cluster of 4 molybdenum atoms on an octahedrally coordinated (1T) HfS2 monolayer, unreacted with the surface
functional: GGA-PBEsol
remark: the same calculation in r2SCAN+rVV10 missed its lab check; rests on an intact structure that is metastable against reacting with the surface; the flat form isn't level
energy of the heaped or upright form less the flat-lying form: -0.61 eV

2-atom Au nucleus on a Mo(110) substrate, unreacted with the surface
functional: r2SCAN+rVV10
remark: this method missed its lab check; the heaped form may be barely stable, or a saddle
energy of the heaped or upright form less the flat-lying form: 2.16 eV

a 6-atom Al cluster on bare TiN(111), ending in Ti, unreacted with the surface
functional: GGA-PBEsol
remark: the same calculation in r2SCAN+rVV10 missed its lab check; a larger cell may hold a lower, longer shape; the slab's magnetism may be an artefact
energy of the heaped or upright form less the flat-lying form: 1.15 eV

cluster of 5 molybdenum atoms on an octahedrally coordinated (1T) PtSe2 monolayer, unreacted with the surface
functional: rev-vdW-DF2
remark: the same calculation in r2SCAN+rVV10 missed its lab check; rests on an intact structure that is metastable against reacting with the surface; the flat form isn't level
energy of the heaped or upright form less the flat-lying form: -1.17 eV

2-atom Ru cluster on the bare α-MoO3(010) surface, unreacted with the surface
functional: r2SCAN+rVV10
remark: this method missed its lab check; may include a change of the surface itself; an atom lies within the surface
energy of the heaped or upright form less the flat-lying form: 0.23 eV

Cu_3/SiO2(101) (α-cristobalite, 4.9 Si-CH3 nm⁻²), unreacted with the surface
functional: rev-vdW-DF2
remark: the same calculation in r2SCAN+rVV10 missed its lab check; the flat form isn't level
energy of the heaped or upright form less the flat-lying form: -0.28 eV

W_4 cluster on the clean m-HfO2(-111) surface, unreacted with the surface
functional: rev-vdW-DF2
remark: the same calculation in r2SCAN+rVV10 missed its lab check
energy of the heaped or upright form less the flat-lying form: 0.32 eV

4-atom Al cluster on the bare MgO(100) surface, unreacted with the surface
functional: GGA-PBEsol
remark: the same calculation in r2SCAN+rVV10 missed its lab check
energy of the heaped or upright form less the flat-lying form: 0.72 eV

W6 cluster adsorbed on monolayer WSe2, unreacted with the surface
functional: rev-vdW-DF2
remark: the same calculation in r2SCAN+rVV10 missed its lab check
energy of the heaped or upright form less the flat-lying form: -2.75 eV

4-atom Mo cluster on the bare α-Al2O3(0001) surface, unreacted with the surface
functional: r2SCAN+rVV10
remark: this method missed its lab check; the flat form isn't level
energy of the heaped or upright form less the flat-lying form: -0.10 eV

a 3-atom Rh cluster on W(110), unreacted with the surface
functional: GGA-PBEsol
remark: the same calculation in r2SCAN+rVV10 missed its lab check
energy of the heaped or upright form less the flat-lying form: 3.81 eV

2-atom Pd cluster on CH3-covered Si(111) with full coverage of one CH3 on each top-layer Si atom, unreacted with the surface
functional: rev-vdW-DF2
remark: the same calculation in r2SCAN+rVV10 missed its lab check; an atom lies within the surface; a lower flat form between the capping groups may have been missed; a much lower form may have been missed; rests on an intact structure that is metastable against reacting with the surface; a lower structure may have been missed; the heaped form may be barely stable, or a saddle
energy of the heaped or upright form less the flat-lying form: -0.74 eV